Computed values

1. K2MnVCl6 (space group R-3, #148): r2SCAN+U heat of formation -1.87 eV per atom
2. beryllium phosphorus nitride (space group Fd-3m, #227): r²SCAN heat of formation -0.59 eV per atom
3. Na2GeTeO6 (space group R3, #146): r2SCAN+rVV10 heat of formation -1.74 eV per atom
4. sulfur monobromide (space group Aea2, #41): r2SCAN+D4 heat of formation -0.04 eV per atom
5. CuAu2RhO4 (space group P2/m, #10): r²SCAN heat of formation -0.55 eV per atom
6. BiCu3I6 (space group P-31m, #162): r2SCAN+rVV10 heat of formation -0.30 eV per atom
7. CrRe3Co2B3 (space group Amm2, #38), spin polarisation off: r²SCAN heat of formation -0.15 eV per atom
8. rhombohedral FeF3 (space group R-3c): PBE+U heat of formation -2.65 eV per atom [observed: formation enthalpy -1042.3 kJ/mol (298 K)]
9. W2CoOs4Ir (space group Amm2, #38): r²SCAN heat of formation -0.10 eV per atom
10. RuSF3 (space group Cc, #9): r²SCAN heat of formation -1.42 eV per atom
11. half-Heusler TiPdSn: r²SCAN heat of formation -0.64 eV per atom
12. YScH4 (space group P4/mmm): GGA-PBE heat of formation -0.68 eV per atom
13. PdPtBr4 (space group P2/c): HSE06+D3 heat of formation -0.33 eV per atom
14. MnFe6InH2 (space group Fm-3m, #225): r²SCAN heat of formation 0.12 eV per atom
15. Na2HgF4 (space group Cmmm, #65): HSE heat of formation -2.20 eV per atom
16. nickel(II) molybdate (space group Cmcm, #63): r2SCAN+U heat of formation -1.73 eV per atom [observed: NiMoO4 (C2/m): formation enthalpy -251.3 kcal/mol (298 K)]